Relaxed structures from a DFT study of N(CH3)2 adsorbed on Si-terminated Mo3Si(110) precovered with 14.8 N per nm²

They can include metastable forms and reference structures, such as a clean host or a free molecule. Learned potentials proposed many of the starting structures, and made any amorphous part.

A slab (C2H6Mo48N21Si24), relaxed in rev-vdW-DF2 with the first 32 atoms held:
101
Lattice="11.9807 0 0 -3.9936 11.2955 0 0 0 25" pbc="T T F"
Si 5.99 0 6
Si 9.984 1.412 6
Si 1.997 2.824 6
Si 5.99 4.236 6
Si -1.997 5.648 6
Si 1.997 7.06 6
Si 5.99 8.472 6
Si -1.997 9.884 6
Mo 0.499 0.706 6.865
Mo 3.494 0.706 6.865
Mo -0.499 3.53 6.865
Mo 8.486 3.53 6.865
Mo 4.493 6.354 6.865
Mo 7.488 6.354 6.865
Mo 0.499 9.178 6.865
Mo 3.494 9.178 6.865
Mo 7.987 0.706 7.729
Mo 5.99 2.118 7.729
Mo 3.994 3.53 7.729
Mo 1.997 4.942 7.729
Mo 0 6.354 7.729
Mo -1.997 7.766 7.729
Mo 7.987 9.178 7.729
Mo 5.99 10.589 7.729
Mo 1.498 2.118 8.594
Mo 10.483 2.118 8.594
Mo 6.489 4.942 8.594
Mo 9.485 4.942 8.594
Mo 2.496 7.766 8.594
Mo 5.491 7.766 8.594
Mo -1.498 10.589 8.594
Mo 1.498 10.589 8.594
Si 4.001 1.369 9.402
Si 8.033 2.831 9.415
Si 0.025 4.208 9.399
Si 4.012 5.682 9.435
Si 7.985 7.084 9.384
Si -0.016 8.45 9.421
Si 4 9.89 9.398
Si 7.918 11.279 9.452
Mo 6.543 0.844 10.327
Mo 5.462 3.345 10.335
Mo -2.514 9.125 10.336
Mo 9.378 0.608 10.377
Mo 2.585 3.628 10.424
Mo 1.445 6.216 10.368
Mo -1.407 6.381 10.464
Mo 6.496 9.233 10.515
Mo 1.951 0.744 10.998
Mo 7.819 4.971 10.952
Mo 9.987 3.606 11.119
Mo 3.942 7.906 11.09
Mo 1.924 9.183 11.063
Mo -0.014 2.211 11.165
Mo 5.981 6.409 11.179
Mo -0.071 10.652 11.196
N 7.974 0.682 11.841
N 4.215 3.517 11.862
N 0.143 6.122 11.864
Mo 3.516 5.319 12.124
N 9.474 5.573 12.05
Mo 8.591 7.578 12.112
Mo -0.46 8.074 12.134
Mo 7.504 10.841 12.116
Mo 7.383 2.599 12.277
N 6.682 8.114 12.41
Mo 3.721 1.847 12.708
Si -2.142 9.93 12.857
N 4.434 0.101 13.138
Mo 4.423 10.454 13.069
Si 10.424 1.8 13.152
N 9.277 3.089 13.159
Mo 0.529 4.631 13.181
Si 2.533 7.477 13.189
N 5.369 5.906 13.257
N 4.089 8.329 13.295
N 1.271 8.627 13.285
Si 1.688 10.321 13.347
N 0.047 2.497 13.44
N -1.936 8.243 13.415
N 10.052 0.145 13.528
Si 1.356 1.354 13.535
Si 6.717 4.836 13.539
N 6.33 3.125 13.638
N 2.225 5.8 13.564
Si 9.417 4.816 13.681
Si 5.611 7.597 13.714
N -3.023 11.009 13.859
N 2.721 2.198 14.17
N -0.887 5.003 14.159
N 3.09 10.762 14.228
N 8.035 5.414 14.417
H 8.123 8.212 14.98
N 6.024 8.14 15.269
C 7.38 8.325 15.776
H 4 8.113 15.911
H 7.479 9.338 16.201
C 5.013 8.223 16.322
H 7.613 7.576 16.552
H 5.07 9.205 16.822
H 5.169 7.436 17.08

A slab (C2H6Mo48N21Si24), relaxed in rev-vdW-DF2 with the first 32 atoms held:
101
Lattice="11.9807 0 0 -3.9936 11.2955 0 0 0 25" pbc="T T F"
Si 5.99 0 6
Si 9.984 1.412 6
Si 1.997 2.824 6
Si 5.99 4.236 6
Si -1.997 5.648 6
Si 1.997 7.06 6
Si 5.99 8.472 6
Si -1.997 9.884 6
Mo 0.499 0.706 6.865
Mo 3.494 0.706 6.865
Mo -0.499 3.53 6.865
Mo 8.486 3.53 6.865
Mo 4.493 6.354 6.865
Mo 7.488 6.354 6.865
Mo 0.499 9.178 6.865
Mo 3.494 9.178 6.865
Mo 7.987 0.706 7.729
Mo 5.99 2.118 7.729
Mo 3.994 3.53 7.729
Mo 1.997 4.942 7.729
Mo 0 6.354 7.729
Mo -1.997 7.766 7.729
Mo 7.987 9.178 7.729
Mo 5.99 10.589 7.729
Mo 1.498 2.118 8.594
Mo 10.483 2.118 8.594
Mo 6.489 4.942 8.594
Mo 9.485 4.942 8.594
Mo 2.496 7.766 8.594
Mo 5.491 7.766 8.594
Mo -1.498 10.589 8.594
Mo 1.498 10.589 8.594
Si 4.015 1.402 9.372
Si 8.002 2.774 9.427
Si 0.02 4.224 9.365
Si 4.006 5.658 9.412
Si 7.982 7.108 9.391
Si -0.04 8.465 9.402
Si 7.901 11.281 9.419
Si 4.003 9.913 9.466
Mo 5.487 3.377 10.332
Mo 9.429 0.606 10.431
Mo 2.594 3.644 10.414
Mo 1.407 6.228 10.368
Mo -2.561 9.152 10.414
Mo -1.424 6.41 10.453
Mo 6.495 0.709 10.635
Mo 6.497 9.231 10.554
Mo 1.917 0.738 10.932
Mo 7.851 4.961 10.938
Mo 10.032 3.625 11.105
Mo 3.936 7.775 11.056
Mo 1.934 9.108 11.051
Mo -0.076 10.635 11.065
Mo 0.063 2.324 11.169
Mo 5.981 6.37 11.174
N 4.223 3.494 11.858
N 0.111 6.17 11.869
N 8.182 0.811 11.999
N 9.488 5.593 12.038
Mo 3.522 5.278 12.125
Mo 8.492 7.523 12.143
Mo 7.631 10.959 12.102
Mo -0.527 8.105 12.233
N 5.194 0.506 12.32
Mo 7.491 2.647 12.331
N 6.617 8.132 12.413
Mo 3.748 1.793 12.538
Mo 3.84 10.264 12.575
N 9.397 3.119 13.139
N 1.28 8.508 13.13
N -0.524 10.148 13.111
Si 10.562 1.786 13.207
Mo 0.552 4.685 13.173
Si 2.554 7.403 13.197
Si -2.225 9.853 13.197
N 5.383 5.858 13.281
N 4.072 8.251 13.261
Si 1.243 10.295 13.333
N 0.194 2.603 13.411
Si 1.409 1.343 13.543
N -2.124 8.12 13.492
Si 6.774 4.857 13.555
N 2.252 5.745 13.6
N 6.447 3.152 13.695
Si 9.484 4.849 13.676
Si 5.574 7.54 13.725
N -3.202 11.057 13.94
N 2.802 10.611 14.011
N 2.921 1.877 14.153
N -0.845 5.061 14.184
N 8.099 5.463 14.395
H 6.214 9.943 14.86
N 6.02 7.883 15.318
C 6.363 9.246 15.701
H 7.423 9.324 16.002
H 5.742 5.934 16.091
C 6.141 6.911 16.396
H 5.728 9.588 16.536
H 7.195 6.769 16.687
H 5.563 7.253 17.271

A slab (C2H6Mo48N21Si24), relaxed in rev-vdW-DF2 with the first 32 atoms held:
101
Lattice="11.9807 0 0 -3.9936 11.2955 0 0 0 25" pbc="T T F"
Si 5.99 0 6
Si 9.984 1.412 6
Si 1.997 2.824 6
Si 5.99 4.236 6
Si -1.997 5.648 6
Si 1.997 7.06 6
Si 5.99 8.472 6
Si -1.997 9.884 6
Mo 0.499 0.706 6.865
Mo 3.494 0.706 6.865
Mo -0.499 3.53 6.865
Mo 8.486 3.53 6.865
Mo 4.493 6.354 6.865
Mo 7.488 6.354 6.865
Mo 0.499 9.178 6.865
Mo 3.494 9.178 6.865
Mo 7.987 0.706 7.729
Mo 5.99 2.118 7.729
Mo 3.994 3.53 7.729
Mo 1.997 4.942 7.729
Mo 0 6.354 7.729
Mo -1.997 7.766 7.729
Mo 7.987 9.178 7.729
Mo 5.99 10.589 7.729
Mo 1.498 2.118 8.594
Mo 10.483 2.118 8.594
Mo 6.489 4.942 8.594
Mo 9.485 4.942 8.594
Mo 2.496 7.766 8.594
Mo 5.491 7.766 8.594
Mo -1.498 10.589 8.594
Mo 1.498 10.589 8.594
Si 11.921 0.026 9.437
Si 3.981 1.41 9.392
Si 8.017 2.805 9.387
Si 0.02 4.207 9.375
Si 4.024 5.64 9.401
Si 7.954 7.07 9.379
Si -0.016 8.431 9.378
Si 4.072 9.886 9.466
Mo 1.463 6.205 10.344
Mo -2.536 9.056 10.259
Mo -1.424 6.396 10.422
Mo 9.521 0.633 10.503
Mo 6.706 0.711 10.461
Mo 5.51 3.294 10.461
Mo 2.591 3.65 10.453
Mo 6.607 9.119 10.694
Mo 7.822 4.928 10.952
Mo 1.906 9.213 10.997
Mo -0.166 10.591 11.039
Mo 1.912 0.766 11.119
Mo 9.967 3.56 11.096
Mo 5.948 6.4 11.091
Mo 3.899 7.793 11.062
Mo 0.031 2.373 11.224
N 0.138 6.224 11.818
N 5.882 1.836 11.896
N 4.143 3.612 11.917
N 9.59 5.452 11.933
N 8.16 0.935 11.988
N 8.233 9.35 11.969
Mo 8.592 7.353 12.065
Mo 3.499 5.4 12.202
Mo -0.544 8.124 12.156
Mo 4.091 10.275 12.287
Mo 4.004 1.737 12.523
Mo 7.444 2.835 12.594
Mo 7.12 11.064 12.649
N 5.947 9.433 12.733
Si -2.189 9.955 12.725
N 1.157 8.795 13.149
Si 1.563 10.596 13.075
Mo 0.595 4.9 13.215
N 5.437 6.28 13.179
Si 2.372 7.607 13.215
N 1.074 0.117 13.283
Si 10.673 2.215 13.438
N 9.398 3.331 13.395
N 3.837 8.44 13.378
Si 1.657 1.721 13.491
N 0.351 2.848 13.524
Si 6.844 5.278 13.48
N -1.882 8.403 13.467
Si 9.561 5.078 13.671
N 2.23 5.943 13.67
Si 5.468 8.005 13.701
N 6.582 3.63 13.962
N 10.444 0.666 14.096
N 8.227 6.026 14.14
N 3.203 1.904 14.164
N -0.803 5.319 14.231
H 7.457 9.648 15.045
N 6.069 8.077 15.287
H 4.8 6.471 15.849
C 7.205 8.854 15.759
H 8.09 8.207 15.892
C 5.664 7.035 16.23
H 6.492 6.327 16.416
H 6.96 9.341 16.718
H 5.374 7.492 17.191

A slab (C2H6Mo48N21Si24), relaxed in rev-vdW-DF2 with the first 32 atoms held:
101
Lattice="11.9807 0 0 -3.9936 11.2955 0 0 0 25" pbc="T T F"
Si 5.99 0 6
Si 9.984 1.412 6
Si 1.997 2.824 6
Si 5.99 4.236 6
Si -1.997 5.648 6
Si 1.997 7.06 6
Si 5.99 8.472 6
Si -1.997 9.884 6
Mo 0.499 0.706 6.865
Mo 3.494 0.706 6.865
Mo -0.499 3.53 6.865
Mo 8.486 3.53 6.865
Mo 4.493 6.354 6.865
Mo 7.488 6.354 6.865
Mo 0.499 9.178 6.865
Mo 3.494 9.178 6.865
Mo 7.987 0.706 7.729
Mo 5.99 2.118 7.729
Mo 3.994 3.53 7.729
Mo 1.997 4.942 7.729
Mo 0 6.354 7.729
Mo -1.997 7.766 7.729
Mo 7.987 9.178 7.729
Mo 5.99 10.589 7.729
Mo 1.498 2.118 8.594
Mo 10.483 2.118 8.594
Mo 6.489 4.942 8.594
Mo 9.485 4.942 8.594
Mo 2.496 7.766 8.594
Mo 5.491 7.766 8.594
Mo -1.498 10.589 8.594
Mo 1.498 10.589 8.594
Si 11.905 0.027 9.444
Si 3.981 1.417 9.401
Si 8.017 2.794 9.399
Si 0.013 4.202 9.369
Si 4.036 5.619 9.375
Si 7.952 7.07 9.381
Si 0 8.435 9.392
Si 4.076 9.91 9.456
Mo 1.46 6.173 10.341
Mo -2.546 9.064 10.259
Mo -1.427 6.408 10.424
Mo 9.489 0.634 10.537
Mo 6.704 0.7 10.493
Mo 5.522 3.307 10.451
Mo 2.604 3.659 10.466
Mo 6.592 9.111 10.701
Mo 3.879 7.758 10.947
Mo 7.816 4.948 10.954
Mo 1.946 9.205 11.03
Mo -0.158 10.593 11.037
Mo 1.921 0.78 11.107
Mo 9.944 3.547 11.089
Mo 5.944 6.432 11.111
Mo 0.017 2.372 11.223
N 0.14 6.235 11.816
N 5.868 1.855 11.9
N 4.154 3.706 11.911
N 9.597 5.444 11.924
N 8.225 9.356 11.984
N 8.13 0.881 12.05
Mo 8.6 7.365 12.08
Mo 3.47 5.503 12.23
Mo -0.522 8.129 12.175
Mo 4.055 10.239 12.421
Mo 3.98 1.823 12.493
Mo 7.432 2.846 12.607
N 5.912 9.384 12.729
Si -2.184 9.974 12.713
Mo 7.105 11.059 12.665
N 1.189 8.77 13.131
Si 1.496 10.581 13.09
Mo 0.632 4.969 13.24
N 5.423 6.412 13.205
N 1.074 0.142 13.262
Si 2.565 7.749 13.332
Si 10.671 2.226 13.442
N 9.393 3.338 13.404
Si 1.643 1.754 13.475
N 0.341 2.886 13.505
Si 6.823 5.359 13.476
N -1.87 8.425 13.466
Si 9.566 5.086 13.666
N 2.244 6.044 13.702
N 6.566 3.699 13.934
Si 5.443 8.106 13.877
N 3.826 8.702 13.96
N 10.458 0.676 14.112
N 3.188 1.969 14.14
N 8.241 6.049 14.124
N -0.799 5.345 14.229
H 7.716 9.602 14.956
N 6.292 8.098 15.346
C 7.484 8.84 15.712
H 8.354 8.167 15.804
H 4.987 6.575 16.038
C 5.897 7.113 16.349
H 6.701 6.372 16.511
H 7.326 9.37 16.669
H 5.679 7.611 17.31

A slab (C2H6Mo48N21Si24), relaxed in rev-vdW-DF2 with the first 32 atoms held:
101
Lattice="11.9807 0 0 -3.9936 11.2955 0 0 0 25" pbc="T T F"
Si 5.99 0 6
Si 9.984 1.412 6
Si 1.997 2.824 6
Si 5.99 4.236 6
Si -1.997 5.648 6
Si 1.997 7.06 6
Si 5.99 8.472 6
Si -1.997 9.884 6
Mo 0.499 0.706 6.865
Mo 3.494 0.706 6.865
Mo -0.499 3.53 6.865
Mo 8.486 3.53 6.865
Mo 4.493 6.354 6.865
Mo 7.488 6.354 6.865
Mo 0.499 9.178 6.865
Mo 3.494 9.178 6.865
Mo 7.987 0.706 7.729
Mo 5.99 2.118 7.729
Mo 3.994 3.53 7.729
Mo 1.997 4.942 7.729
Mo 0 6.354 7.729
Mo -1.997 7.766 7.729
Mo 7.987 9.178 7.729
Mo 5.99 10.589 7.729
Mo 1.498 2.118 8.594
Mo 10.483 2.118 8.594
Mo 6.489 4.942 8.594
Mo 9.485 4.942 8.594
Mo 2.496 7.766 8.594
Mo 5.491 7.766 8.594
Mo -1.498 10.589 8.594
Mo 1.498 10.589 8.594
Si -0.024 8.441 9.349
Si 3.994 1.434 9.362
Si 8.016 2.784 9.409
Si 0.02 4.236 9.362
Si 4.011 5.657 9.423
Si 7.99 7.082 9.399
Si 7.929 11.285 9.416
Si 4.037 9.959 9.492
Mo 5.455 3.381 10.369
Mo 2.571 3.658 10.44
Mo 1.397 6.249 10.401
Mo -2.52 9.092 10.406
Mo -1.437 6.408 10.452
Mo 9.585 0.611 10.65
Mo 6.331 0.783 10.627
Mo 6.545 9.111 10.555
Mo 7.803 4.933 10.947
Mo 1.959 0.75 10.986
Mo 3.898 7.793 11.043
Mo 1.907 9.123 10.969
Mo 0.029 10.668 10.957
Mo 10.018 3.628 11.106
Mo 0.117 2.393 11.186
Mo 5.958 6.399 11.196
N 7.937 0.918 11.891
N 4.172 3.539 11.898
N 0.079 6.225 11.9
N 9.491 5.562 12.004
N -1.785 10.172 12.013
Mo -0.584 8.195 12.088
Mo 7.883 10.849 12.076
Mo 3.479 5.34 12.184
Mo 8.521 7.442 12.246
Mo 4.265 10.289 12.189
Mo 7.392 2.723 12.394
N 6.608 8.073 12.421
N 5.078 0.394 12.498
Mo 3.75 1.816 12.601
N 10.117 0.226 12.811
Si 10.489 1.904 13.048
N 9.312 3.16 13.211
Mo 0.535 4.717 13.164
Si 2.439 7.578 13.166
N 4.026 8.364 13.211
N 1.237 8.826 13.157
N 5.311 5.922 13.307
Si 2.037 10.439 13.279
N 0.131 2.51 13.467
Si 6.74 4.968 13.521
Si -2.518 9.608 13.55
N 2.185 5.901 13.592
N -1.887 8.028 13.649
Si 1.378 1.286 13.659
Si 9.476 4.895 13.669
Si 5.497 7.611 13.73
N 6.424 3.268 13.797
N 2.888 1.908 14.195
N -0.862 5.055 14.195
N -3.172 11.037 14.196
N 8.093 5.672 14.268
H 6.001 10.026 14.955
N 5.889 7.943 15.342
C 6.139 9.312 15.781
H 5.737 5.957 16.056
H 7.174 9.429 16.15
C 6.072 6.948 16.39
H 5.446 9.592 16.596
H 7.131 6.869 16.688
H 5.469 7.223 17.273

A slab (Mo48N20Si24), relaxed in rev-vdW-DF2 with the first 32 atoms held:
92
Lattice="11.9807 0 0 -3.9936 11.2955 0 0 0 25" pbc="T T F"
Si 5.99 0 6
Si 9.984 1.412 6
Si 1.997 2.824 6
Si 5.99 4.236 6
Si -1.997 5.648 6
Si 1.997 7.06 6
Si 5.99 8.472 6
Si -1.997 9.884 6
Mo 0.499 0.706 6.865
Mo 3.494 0.706 6.865
Mo -0.499 3.53 6.865
Mo 8.486 3.53 6.865
Mo 4.493 6.354 6.865
Mo 7.488 6.354 6.865
Mo 0.499 9.178 6.865
Mo 3.494 9.178 6.865
Mo 7.987 0.706 7.729
Mo 5.99 2.118 7.729
Mo 3.994 3.53 7.729
Mo 1.997 4.942 7.729
Mo 0 6.354 7.729
Mo -1.997 7.766 7.729
Mo 7.987 9.178 7.729
Mo 5.99 10.589 7.729
Mo 1.498 2.118 8.594
Mo 10.483 2.118 8.594
Mo 6.489 4.942 8.594
Mo 9.485 4.942 8.594
Mo 2.496 7.766 8.594
Mo 5.491 7.766 8.594
Mo -1.498 10.589 8.594
Mo 1.498 10.589 8.594
Si -0.021 8.438 9.347
Si 3.979 1.442 9.362
Si 8.013 2.806 9.41
Si 0.026 4.226 9.379
Si 4.009 5.652 9.437
Si 8.004 7.093 9.386
Si 7.924 11.287 9.445
Si 4.028 9.967 9.488
Mo 5.447 3.378 10.371
Mo 2.562 3.629 10.445
Mo 1.408 6.249 10.405
Mo -1.422 6.394 10.443
Mo -2.494 9.123 10.45
Mo 6.543 9.161 10.515
Mo 9.489 0.677 10.625
Mo 6.357 0.811 10.588
Mo 7.791 4.958 10.95
Mo 0.095 10.681 10.918
Mo 1.948 0.686 11.006
Mo 1.937 9.121 10.978
Mo 10.004 3.638 11.118
Mo 3.915 7.801 11.051
Mo 0.079 2.317 11.184
Mo 5.963 6.422 11.237
N 7.888 0.944 11.909
N 4.162 3.527 11.908
N 0.077 6.16 11.888
N 9.481 5.573 12.01
Mo -0.521 8.17 12.037
N -1.484 10.12 12.07
Mo 7.636 10.852 12.098
Mo 3.47 5.337 12.186
Mo 8.568 7.477 12.199
Mo 4.273 10.318 12.22
Mo 7.364 2.751 12.408
N 6.674 8.083 12.379
N 5.097 0.419 12.473
Mo 3.724 1.799 12.598
N 9.994 0.285 12.933
Si 10.441 1.942 13.08
N 9.278 3.205 13.217
Mo 0.524 4.694 13.179
Si 2.456 7.583 13.167
N 4.044 8.386 13.232
N 1.253 8.831 13.16
N 5.311 5.935 13.259
Si 2.036 10.453 13.27
Si -2.467 9.627 13.42
N 0.097 2.509 13.476
Si 1.331 1.259 13.574
Si 6.728 4.982 13.579
N 2.18 5.904 13.583
N -1.926 8.01 13.592
Si 9.449 4.934 13.688
Si 5.548 7.657 13.741
N 6.394 3.287 13.811
N -3.257 10.989 14.048
N 2.837 1.849 14.176
N -0.875 5.059 14.193
N 8.071 5.68 14.323
